First-principles data

MACE-MPA-0+D3(BJ) (machine-learned potential) run on HfGeSnSiO8 (I-4m2) (remark: doubtful: the cell and its end members may not have kept one structure) finished: energy of mixing from HfGeSi2O8 and HfGeSn2O8 in the I-4m2 structure = -68.20 meV/atom